DFT results

Q: What does DFT (PBEsol) give for Cu2MgHfSe4 in P-3m1, No. 164?
A: The enthalpy of formation is -0.53 eV/atom.

Task: estimate the hybrid DFT (HSE06) result for Li2AgCl3 in Immm, No. 71 (under biaxial strain of +2.4% in the (100) plane).
Answer: computed E_gap 4.19 eV